kotulskite (palladium monotelluride) (P6_3/mmc, no. 194), I_Te, 1-in-16 replacement by WC -> electronic density of states near the Fermi level (within about 0.4 eV) 0.524 states/eV per atom
Ba2Ir3O9 (I23, no. 197), Sb_Ir, 1-in-6 replacement by PBEsol -> electronic density of states near the Fermi level (within about 0.4 eV) 0.482 states/eV per atom
CaNi3Al2 (P6/mmm) by rev-vdW-DF2 -> electronic density of states near the Fermi level (within about 0.4 eV) 0.448 states/eV per atom
KV2Cl6 (P-31m, no. 162) by PBEsol -> electronic density of states near the Fermi level (within about 0.4 eV) 0.634 states/eV per atom, spin polarisation in the vicinity of the Fermi level 100 %, highest spin moment of any atom 2.146 μB
ZrTiPd2Cu2Al2 (P-4m2, no. 115), neutral Cu_Ti, 32 atoms per supercell by HSE03 -> electronic density of states near the Fermi level (within about 0.4 eV) 0.388 states/eV per atom
CsCl-type YbZn, Li_Zn, 1-in-16 replacement by HSE12s (remark: doubtful) -> electronic density of states near the Fermi level (within about 0.4 eV) 0.507 states/eV per atom
Pt3Se4 (R-3m, no. 166), P_Se (site 2 of 2), 1-in-16 replacement by HSE06 -> electronic density of states near the Fermi level (within about 0.4 eV) 0.243 states/eV per atom
Ga3Al2As5 (C2/m, no. 12) by r2SCAN -> electronic density of states near the Fermi level (within about 0.4 eV) 0.430 states/eV per atom